Simulation summary

## Hf3Ti4TaN8 in R-3m, neutral titanium vacancy (V_{Ti}) (site 1 of 2), 32 atoms per supercell, pure elements as reference
r2SCAN results
formation energy: 1.91 eV

## Cu7In in Fm-3m, neutral Cu vacancy (next to 12 Cu), 32-atom cell, In-rich
vdW-DF2 results
formation energy: 0.65 eV

## ordered Ta0.5Nb2.5VC2 in Pm, neutral vanadium vacancy (Vac_{V}) (site 1 of 2), 24 atoms per supercell, pure elements as reference
MACE-MPA-0 (machine-learned potential) results
formation energy: 3.85 eV

## MgZn5S5Se in Cm, neutral antisite magnesium on the zinc sublattice (Mg_{Zn}) (site 3 of 5), 36 atoms per supercell, pure elements as reference
MACE-MPA-0 (machine-learned potential) results
formation energy: -1.11 eV

## Rb2ReCl6 in Fm-3m, neutral Re vacancy, 36-atom cell, from the pure elements
r2SCAN+D3(BJ)-ATM results
remark: not the ground state; doubtful: it includes the strain energy of another functional's geometry
formation energy: 7.89 eV

## CoNi2Cu5 in Pm, neutral antisite nickel on the cobalt sublattice (Ni_{Co}), 32 atoms per supercell, pure elements as reference
r2SCAN+rVV10 results
remark: doubtful: it includes the strain energy of another functional's geometry
formation energy: -0.12 eV

## SnGeSi10 in P3m1, neutral germanium vacancy (V_{Ge}), 48 atoms per supercell, pure elements as reference
SevenNet-0 (machine-learned potential) results
formation energy: 2.46 eV

## In3AlN3P in P3m1, neutral phosphorus vacancy (V_{P}), 32 atoms per supercell, pure elements as reference
LDA results
remark: doubtful: it includes the strain energy of another functional's geometry
formation energy: -0.07 eV

## Ni12P5 in P-1, neutral phosphorus vacancy (V_{P}) (10-fold site), supercell size: 34 atoms, chemical potential limit: P-rich
r2SCAN results
formation energy: 2.44 eV

## RaPdO3 in P6_3mc, neutral radium vacancy (V_{Ra}), 30 atoms per supercell, pure elements as reference
PBEsol results
formation energy: 7.95 eV

## ordered BaZr0.5Ti0.5O3 in Fm-3m, neutral lithium interstitial (Li_{i}), 40 atoms per supercell, pure elements as reference
r2SCAN results
formation energy: 1.20 eV

## Hf2TiCu4Si4 in C2/m, neutral copper vacancy (V_{Cu}), 33 atoms per supercell, pure elements as reference
r2SCAN results
formation energy: 0.62 eV